Simulation summary

compound	case	method	remark	wave number (harmonic) [cm^-1]	harmonic wavenumber with deuterium substituted for hydrogen [cm^-1]
α-cristobalite SiO2(101) with 4.9 single silanols per nm²	band of the wag of CH2 bonded to two C (mixed with the bend of CH bonded to two C and Ru; the higher in wavenumber of 2 such; one mode per cell) at the reacting site after the step Ru(chd)(CO)3 → Ru(chd)(CO)2* + CO (chd = 1,3-cyclohexadiene), 1.6 nm² cell	r²SCAN+rVV10	such values missed their lab check in r2SCAN+rVV10; the product may have lower forms	1333	1043